LiNbOsPb [F$\bar{4}$3m, cubic] by DFT (LDA) -> elastic stiffness c44 77.42 GPa, Poisson's ratio (Voigt–Reuss–Hill average) 0.346, longitudinal wave velocity of the polycrystalline aggregate 4.470 km/s, transverse acoustic velocity v$_T$ in polycrystalline form 2.167 km/s, elastic-constant Debye temperature T$_D$ 287.3 K
ordered Sn$_{0.5}$Ge$_{0.5}$O$_2$ [I$\bar{4}$m2, tetragonal], +2% equibiaxial strain in (001), other strain components zero by DFT (LDA) -> calculated E$_g$ (direct) 1.346 eV